| Formula | System | Functional | Remark | Result |
|---|---|---|---|---|
| first transition state in the aqueous oxidation of the Si-H bond of SiH2(OH)-H by H2O2 | 3 further explicit waters, etchant at 1 mol/L, multistep oxidation; at this point: Si-O forms and 2 H transfers | ωB97M-V/SMD//B3LYP-D4 | - | Si-H Wiberg bond order (bond to the leaving group) 0.88; intrinsic atomic orbital charge on the central Si 1.01 e; intrinsic atomic orbital charge on the leaving H -0.23 e; Si-O Wiberg bond order (forming bond) 0.42 |
| hexagonal La2O3(0001), initially bare, with 1.7 O per nm² each replaced by 2 Cl | reaction O(surface) + 2 HCl(g) → 2 Cl(surface) + H2O(g), 1.20 nm² cell | HSE06//r2SCAN+rVV10 | not checked against measurements | mean reaction energy (from zero up to this coverage) -2.53 eV; mean reaction energy (from 0.8 per nm² up to this coverage) -2.53 eV |
| splitting of surface-bound SiBrI into surface-bound SiI and one bromine adatom on the silicon/titanium-terminated (131) face of C54 TiSi2 (a-axis shortest, c-axis longest) | - | harmonic transition-state theory on rev-vdW-DF2 | this method missed its lab check on barriers; further bonds break past the saddle | log10 of the backward rate constant in s⁻¹ (300 °C, per site at unit coverages) 7.2 |
| pre-reaction complex of the gas-phase protolysis Ir(OH)3F3 + H2O → Ir(OH)4F2 + HF | quartet | r2SCAN-D4//ωB97X-D3(BJ) | not checked against measurements; strong spin-orbit coupling is left out | enthalpy at 298 K relative to the separated reactants -47.4 kJ/mol |